Computed values

## SiCl3 adsorbed on Ir(111)
rev-vdW-DF2 results
remark: this method missed its lab check
formation energy relative to HCl(g), SiH4(g) and H2(g): -4.20 eV

## BO adsorbed on Ru(0001)
RPBE//rev-vdW-DF2 results
remark: the same calculation in rev-vdW-DF2 missed its lab check
formation energy relative to BH3(g), H2O(g) and H2(g): -1.65 eV

## an O vacancy holding one H in amorphous In-Ga-Zn oxide (In:Ga:Zn = 1:1:2), mean over sites, Fermi level at the conduction band minimum, against ½O2 and ½H2
DFT-r2SCAN results
remark: a learned potential made the glass; not checked against measurements
E_f (q = +1): 3.11 eV

## one added water molecule (whole or as two hydroxyls) in amorphous In-Ga-Zn oxide (In:Ga:Zn = 5:1:6), at a site beside a void where it rests at charge 0 as two hydroxyls, with O bonded to Zn at 2.09 Å, In at 2.27 Å, In at 2.30 Å, and O bonded to Zn at 1.96 Å, Zn at 2.05 Å, Zn at 2.23 Å, Fermi level at the conduction band minimum, against water vapour
DFT-r2SCAN results
remark: a learned potential made the glass; not checked against measurements, and a related check on crystals missed; without dispersion; one site in one model; includes a lasting rearrangement of the glass
E_f (q = 0): -0.86 eV

## CN adsorbate on the Al/Co-terminated CoAl(110) facet
RPBE//rev-vdW-DF2 results
remark: the same calculation in rev-vdW-DF2 missed its lab check
formation energy relative to CH4(g), NH3(g) and H2(g): 2.22 eV

## Re [P63/mmc, hexagonal], neutral Va_Re center
RPBE on r2SCAN geometries results
remark: not checked against measurements
formation energy: 3.13 eV

## CH3N(CH3)CH2CHN(CH3)CH3 adsorbed on the (111) facet of NiSi2 with Si as the terminating layer
RPBE//rev-vdW-DF2 results
remark: the same calculation in rev-vdW-DF2 missed its lab check
formation energy relative to CH4(g), NH3(g) and H2(g): 7.64 eV

## Rh(cyclo[C(CHCH3)CHCHCHCH])(chd) adsorbed on Rh(211), chd: 1,3-cyclohexadiene
RPBE//rev-vdW-DF2 results
remark: the same calculation in rev-vdW-DF2 missed its lab check; some starts fell apart, so it may be short-lived
E_f [reference phases: Rh(s), CH4(g), H2(g)]: 14.20 eV

## CHCHCHCC on Cu(111)
RPBE//rev-vdW-DF2 results
remark: the same calculation in rev-vdW-DF2 missed its lab check
E_form using CH4 gas and H2 gas as references: 9.34 eV

## Ir(CH3C(O)CHC(CH2)O)(acac) adsorbed on Si-terminated IrSi(011) (axes b < a < c), acac: acetylacetonate
r2SCAN+rVV10//rev-vdW-DF2 results
remark: the same calculation in rev-vdW-DF2 missed its lab check
reaction energy to form it from solid iridium and gaseous CH4, H2O and H2: 9.54 eV

## Cl_O in amorphous In-Ga-Zn-O (In:Ga:Zn = 2:1:1), O site with In nearest neighbors at 2.10, 2.17, 2.19 and 2.38 Å before doping, EC − EF = 0, energies referred to ½Cl2 and ½O2
DFT-HSE06 results
remark: a learned potential made the glass; not checked against measurements; one site in one model
E_f (q = +1): 1.87 eV
E_f (q = -1): 2.17 eV

## CNC(CH2)NC on Co(0001)
RPBE//rev-vdW-DF2 results
remark: the same calculation in rev-vdW-DF2 missed its lab check
formation energy relative to CH4(g), NH3(g) and H2(g): 8.05 eV